First-principles data

Within r²SCAN ΔSCF on HSE06 geometries, a Si atom (bonded to 1 H at 1.52 Å, 1 O at 1.69 Å and 3 Si at 2.36 to 2.49 Å; bonded to the added H; 0.4 Å into the Si from the interface) at interstitial H (charge -1; 0.6 Å into the amorphous SiO2 from the interface) in a stack of SiO₂/Si(111) interface (remark: atoms' shifts narrowly missed their lab check; one small model of the interface; a lower structure may be missing; the frozen core made Si's shifts 12% too large in test molecules) is found to have a Si 2p CLS vs. the average BE inside defect-free Si of 0.09 eV.

Within r²SCAN ΔSCF on HSE06 geometries, a Si atom (bonded to 4 C at 1.87 to 1.93 Å; 1.0 Å into the 4H-SiC from the interface) in a stack of 4H-SiC(11̄00) with an overlayer of SiO₂ (remark: atoms' shifts narrowly missed their lab check; one small model of the interface; the frozen core made Si's shifts 12% too large in test molecules) is found to have a Si 2p binding energy shift relative to the average inside the 4H-SiC of 0.04 eV.

W at an interstitial site (Wᵢ) in diamond cubic Si (charge 0, atom: Si with 4 Si at 2.33 to 2.40 Å and 1 W at 2.43 Å, 2.4 Å from the defect) was studied in r²SCAN ΔSCF (remark: such values missed their lab check; one k-point can split like atoms by about 0.3 eV; the frozen core may make Si's shifts 10 to 20% too large), where its Si 2p core-level shift relative to the perfect crystal equals 0.32 eV, its Si 2p initial-state CLS vs. defect-free bulk equals 0.43 eV and its final-state contribution to the Si 2p core-level shift relative to the perfect crystal equals -0.11 eV.